Computed values

[PET-OMAD-S (machine-learned potential)] LuPtBi (P42/mmc): energy relative to the ordered F-43m structure = 260.7 meV/atom